Computed values

| crystal | space group | system | functional | heat of formation [eV atom⁻¹] | experiment |
|---|---|---|---|---|---|
| MgHfIr2 | Fm-3m | - | r2SCAN | -0.91 | - |
| FeVO4 | Cc | - | r2SCAN | -2.11 | FeVO4 (P-1): formation enthalpy = -277.72 kcal/mol (298 K) |
| carbon dioxide | R-3c | - | r2SCAN+rVV10 | -1.37 | - |
| FeGa7Al24N32 | Cm | - | r2SCANh | -1.39 | - |
| NbFe3Ni12 | Im-3m | - | r2SCAN | -0.13 | - |
| Pd5TlAs | P4/mmm | - | r2SCAN | -0.38 | - |
| ScZr2NbC4 | R-3m | - | r2SCAN | -0.80 | - |
| Ni14Pt2Si16C | P1 | spin polarization neglected | r2SCAN | -0.38 | - |
| La3AlO6 | R-3 | - | r2SCAN | -3.48 | - |
| MnFeGa2 | Pmmm | - | r2SCAN | -0.17 | - |
| Mg8Sc15IrO32 | R-3m | - | r2SCAN0 | -3.50 | - |
| Zn16ZrGe8Si7N32 | P1 | - | r2SCANh | -0.66 | - |
| Pt7Ge(SO4)8 | P-1 | - | HSEsol | -1.05 | - |
| Ba2GeS4 | Pnma | - | r2SCAN | -1.70 | - |
| Hf3CP | Cmcm | - | r2SCAN | -1.13 | - |
| Al32F | P-43m | spin polarization neglected | r2SCAN | -0.07 | - |
| Sc2CdN | Cmcm | - | r2SCAN | -1.21 | - |
| Y2Cr2O7 pyrochlore | - | - | r2SCAN | -2.97 | - |
| FeCoPd6 | P4/mmm | - | r2SCAN | -0.07 | - |
| Mg4AuIn2 | I4/mmm | - | r2SCAN+rVV10 | -0.27 | - |
| ErSiO | R-3m | - | r2SCAN | -2.41 | - |
| Be8Cd7PbGe16P32 | I-4 | - | r2SCANh | -0.18 | - |
| Hg2NpO4 | P21/c | - | r2SCAN+rVV10 | -1.86 | - |
| LaY3Sc4O12 | Pm | - | r2SCAN | -3.84 | - |